Computed values

compound & symmetry & case & functional & remark & result & experiment \\
\hline
CsRbLi4Cl6 & C2/m & - & r²SCAN & - & calculated lowest direct bandgap 6.007 eV & - \\
CaHfGeO5 & #15 & - & HSE & - & calculated lowest direct bandgap 5.704 eV & - \\
Be2Zn5S4Se3 & #160 & - & SOGGA & - & calculated lowest direct bandgap 1.638 eV & - \\
Ga3Al3TeSe2S3 & P31m & +1% biaxial strain in the (0001) plane & HSE06+D3(BJ) & - & calculated lowest direct bandgap 2.192 eV; strain energy 1.812 meV atom⁻¹; average in-plane normal stress (+ tensile, − compressive) 1.234 GPa & - \\
SrZrAs2O8 & #12 & under 12 GPa & revPBE0 & - & calculated lowest direct bandgap 6.480 eV & - \\
NaTlCaS2 & #12 & - & evGW0@PBEsol & - & calculated lowest direct bandgap 3.288 eV & - \\
GeSb4STe6 & #164 & - & TPSSh & - & calculated lowest direct bandgap 0.509 eV & - \\
Sr2CdI6 & C2/m & - & DSH & - & calculated lowest direct bandgap 4.426 eV & - \\
GaSbTeO6 & #149 & - & HSE & doubtful: two programs disagree under PBEsol & calculated lowest direct bandgap 2.768 eV & - \\
iodine & #13 & biaxially strained by +1% in the (001) plane & rVV10 & - & calculated lowest direct bandgap 0.945 eV & unstrained I (Cmce): band gap 1.3 eV \\
4H-silicon carbide & - & biaxially strained by +3% in the (10-10) plane & r2SCAN+D3(BJ) & - & calculated lowest direct bandgap 3.607 eV & unstrained SiC (cubic, F-43m): smallest direct gap 6.0 eV (300 K) \\
AGSe & #115 & - & HSE & - & calculated lowest direct bandgap 0.907 eV & AgGaSe2 (chalcopyrite, I-42d): band gap 1.8 eV (298 K, direct) \\
magnesium sulfate & #82 & - & mBJ & - & calculated lowest direct bandgap 10.29 eV & - \\
Al2ZrO5 & #63 & under biaxial strain of +1% in the (001) plane, other dimensions fixed & rev-vdW-DF2 & - & calculated lowest direct bandgap 4.872 eV & - \\
Mg2CdZn3S6 & #156 & - & HSEsol & - & calculated lowest direct bandgap 1.810 eV & - \\
AgGaSO5 & #15 & using the AgInSO5 cell parameters & GGA-PBEsol & - & calculated lowest direct bandgap 1.255 eV & - \\